TlBiTeSe (C2/m, no. 12) by DFT (PBE) -> average Te-site bond length (6 nearest neighbors) 3.296 Å